Simulation summary

Crystal & Symmetry & Case & Theory & Quadrupole coupling eQVzz/h of ¹¹⁵In [MHz] & Net spin on the atom (in its Voronoi cell) [electrons] \\
\hline
cubic In$_2$O$_3$ & - & substitutional gallium impurity at the indium site (GaIn), charge +1, spin 1/2, on the In site with 6 O at a mean 2.18 Å, about C1 symmetry, nucleus: In with 6 O at 2.12 to 2.23 Å, 2.23 Å from the atom with the most spin & PBEsol on HSE06 geometries & -104 & -0.005 \\
InGaZnO4 & P2/m & Al on Ga's site next to interstitial O, Ga and Zn ordered in rows, charge +1, spin 1/2, about Cs symmetry, nucleus: In with 6 O at 2.16 to 2.24 Å, 4.62 Å from the atom with the most spin & r²SCAN on HSE06 geometries & 176 & -0.001 \\